crystal	symmetry	theory	theoretical bandgap energy [eV]
PbSeTeZn	P3m1, #156	HSE06	1.1
Sn2TaTi3	P-3m1, #164	HSE06	0.0